Calculated properties

| Crystal | Case | Method | Remark | Result |
|---|---|---|---|---|
| O vacancy near the interface of SiO$_2$ on the (0001) and (000-1) faces of 4H-SiC | 5.2 Å into the amorphous SiO2 from interface 1, the Si face, (0001), of 4H-SiC against SiO2, total charge 0, reaction: Si-Si + H2O → Si-OH + H-Si | HISS | one path at one site in one model; not checked against measurements | energy barrier from the initial state to the transition state 1.26 eV; E$_{TS}$ − E$_{FS}$ 3.53 eV; total-energy change from initial to final state -2.28 eV |
| an N dangling bond (backed by two Si) near the interface of Si3N4 on the polar faces of GaN | 1.8 Å into the amorphous Si3N4 from interface 2, the N face, (000-1), of GaN against Si3N4, total charge 0, reaction: N-H → bare N + H on a nearby anion | r2SCAN | one path at one site in one model; not checked against measurements | energy barrier from the initial state to the transition state 1.18 eV; E$_{TS}$ − E$_{FS}$ 1.10 eV; total-energy change from initial to final state 0.08 eV |
| near-interface Si dangling bond with two O and one Si back-bonds at SiO$_2$ on Si(001) (model 2) | 0.9 Å into the amorphous SiO2 from interface 1, total charge 0, reaction: Si• + H2 → Si-H + H | r²SCAN+rVV10 | one path at one site in one model; the same calculation in HSE06 missed its lab check | energy barrier from the initial state to the transition state 0.87 eV |
| unsaturated Si bond with three Si back-bonds near the SiO$_2$/Si$_{0.75}$Ge$_{0.25}$(001) interface, Si$_{0.75}$Ge$_{0.25}$ being strained to Si | 0.8 Å into the Si0.75Ge0.25 from interface 2, total charge 0, reaction: Si• + H2O → Si-OH + H | LC-ωPBE | one path at one site in one model; the bonds that change differ from those named; the released atom ends up bonded, not free; the reactants have a lower arrangement; not checked against measurements | energy barrier from the initial state to the transition state 0.91 eV; total-energy change from initial to final state -0.13 eV |